C49 ZrSi₂, -3% biaxial strain in the (001) plane, other dimensions held | PET-OMat-S (machine-learned potential) | energy relative to the unstrained cell 25.91 meV/atom | mean in-plane stress, positive in tension -8.877 GPa
YNbN₂ (space group #194), +4.5% biaxial strain in the (0001) plane, other dimensions held | optB86b-vdW | energy relative to the unstrained cell 79.25 meV/atom | mean in-plane stress, positive in tension 21.43 GPa
BaAl₂O₄ (space group #40), +2% biaxial strain in the (001) plane, other dimensions held | r2SCAN | energy relative to the unstrained cell 8.528 meV/atom | mean in-plane stress, positive in tension 4.381 GPa
MgAlIn₂ (space group #119), -3% biaxial strain in the (001) plane | PBEsol (remark: doubtful) | energy relative to the unstrained cell 6.382 meV/atom
MgHgO₂ (space group #166), +1.2% uniaxial strain along [0001] | r2SCAN | energy relative to the unstrained cell 2.350 meV/atom | uniaxial stress, positive in tension 4.865 GPa
zincblende BeS (space group #216), -1% biaxial strain in the (110) plane | PBEsol | energy relative to the unstrained cell 2.193 meV/atom | mean in-plane stress, positive in tension -2.259 GPa
Al₅Sb₃As₂ (space group #8), +0.75% biaxial strain in the (001) plane | SevenNet-0 (machine-learned potential) | energy relative to the unstrained cell 0.732 meV/atom | mean in-plane stress, positive in tension 0.570 GPa
InGa₂Al₃As₆ (space group #156), +4.5% biaxial strain in the (0001) plane, other dimensions held | GFN1-xTB (tight binding) | energy relative to the unstrained cell 35.48 meV/atom | mean in-plane stress, positive in tension 5.042 GPa
InAlCl₆ (space group #5), -0.5% biaxial strain in the (001) plane | BEEF-vdW | energy relative to the unstrained cell 0.458 meV/atom | mean in-plane stress, positive in tension -0.368 GPa
In4NP3 (space group R3m), +3% biaxial strain in the (0001) plane | PET-OMAD-S (machine-learned potential) | energy relative to the unstrained cell 17.11 meV/atom | mean in-plane stress, positive in tension 3.861 GPa
zincblende AlAs (space group #216), +2.4% shear strain between [001] and [110] | r2SCAN | energy relative to the unstrained cell 2.407 meV/atom | shear stress 1.406 GPa
CdAlSbSe (space group #160), -3% biaxial strain in the (0001) plane | PBEsol+D3(BJ) | energy relative to the unstrained cell 17.45 meV/atom | mean in-plane stress, positive in tension -3.365 GPa
ZrSnPtS6 (space group P3m1), +2.25% shear strain between [1-100] and [0001] | r2SCAN+D3(BJ) | energy relative to the unstrained cell 0.385 meV/atom | shear stress 0.248 GPa
Cd4HgS4Te (space group Imm2), +2% biaxial strain in the (001) plane, other dimensions held | LDA | energy relative to the unstrained cell 8.040 meV/atom | mean in-plane stress, positive in tension 2.361 GPa
tetrataenite (NiFe), +3% uniaxial strain along [100] | MACE-MPA-0 (machine-learned potential) | energy relative to the unstrained cell 7.172 meV/atom | uniaxial stress, positive in tension 6.329 GPa
Be₅STe₄ (space group #160), +1% biaxial strain in the (10-10) plane | PBEsol | energy relative to the unstrained cell 1.771 meV/atom | mean in-plane stress, positive in tension 1.371 GPa
AlBAs₂ (space group #115), -0.75% biaxial strain in the (001) plane | optB88-vdW | energy relative to the unstrained cell 1.104 meV/atom | mean in-plane stress, positive in tension -1.280 GPa
B1 InAs, -4.5% uniaxial strain along [110], other dimensions held | HISS (remark: doubtful) | energy relative to the unstrained cell 20.27 meV/atom
orthorhombic SiS₂, +1.5% uniaxial strain along [100] | PBEsol+D3(BJ) (remark: doubtful: it relaxed to a cell whose proportions differ from the given one's by over 8%) | energy relative to the unstrained cell 0.083 meV/atom | uniaxial stress, positive in tension 0.127 GPa
HfZr2TiO8 (space group P-42m), +1% biaxial strain in the (100) plane, other dimensions held | PBEsol | energy relative to the unstrained cell 3.521 meV/atom | mean in-plane stress, positive in tension 5.136 GPa
rocksalt BaO (space group #225), -0.5% biaxial strain in the (001) plane | PBEsol | energy relative to the unstrained cell 0.590 meV/atom | mean in-plane stress, positive in tension -0.789 GPa
Zn₄S₂SeTe (space group #6), -1.6% uniaxial strain along [100] | LDA | energy relative to the unstrained cell 2.042 meV/atom | uniaxial stress, positive in tension -1.918 GPa
monoclinic Y₂O₃, +1.5% uniaxial strain along [100] | PBEsol | energy relative to the unstrained cell 1.230 meV/atom | uniaxial stress, positive in tension 1.966 GPa
Ti₃Au (space group #123), -1% biaxial strain in the (001) plane | EAM (force field) (remark: doubtful: it relaxed to a cell whose proportions differ from the given one's by over 8%) | energy relative to the unstrained cell 0.703 meV/atom | mean in-plane stress, positive in tension -0.818 GPa